Calculated properties

LiSc2Re (space group Fm-3m)
functional: DFT-r2SCAN
formation energy: 0.0 eV per atom

La2SnTe (space group P4/mmm)
functional: r2SCAN+rVV10
formation energy: -1.4 eV per atom

Au₂HfAl (space group Fm3̄m)
functional: r2SCAN+rVV10
formation energy: -0.5 eV per atom

Ga₁₆AsN₁₅ (space group P3m1)
functional: r2SCANh
formation energy: -0.6 eV per atom

AlSi31 (space group I-43m)
functional: DFT-r2SCAN
formation energy: 0.0 eV per atom

Sr₂CuO₂Br (space group R3̄m)
functional: DFT-r2SCAN
formation energy: -2.3 eV per atom